Simulation summary

formula  system  theory  remark  quadrupole coupling C_Q of ⁷¹Ga [MHz]  field-gradient asymmetry η
amorphous InGaZnO4 of low density (4.75 g/cm³)  Ga atom (with a share of the trapped electrons; neighbours O at 1.89, 1.90 and 2.03 Å; nearest metal In at 2.71 Å; 2.91 Å from the defect) at an O vacancy holding one H (charge -1; as H on metal; the missing O was bonded to 2 Ga and 1 Zn; nearest metals Zn at 1.7 Å, Ga at 1.7 Å, Ga at 2.9 Å, Ga at 3.5 Å and In at 3.8 Å)  HSE06 on r2SCAN geometries  such values missed their lab check; a learned potential made the glass; metals trap two of the electrons, and in HSE06 such forms are almost never as stable as charge +1; the sign means little, as η is near 1  18.6  0.95